Computed values

[r2SCAN] PtAl₂ (#225), fluorite-type structure, in biaxial tension in (111), equal strains in the plane, free along its normal (remark: past the first instability in r2SCAN): average in-plane true stress at 20% biaxial strain = 24.5 GPa, average in-plane true stress at 22% biaxial strain = 24.0 GPa